* ScNbSi (P4/nmm): r2SCAN meta-GGA volume 18.6 Å³/atom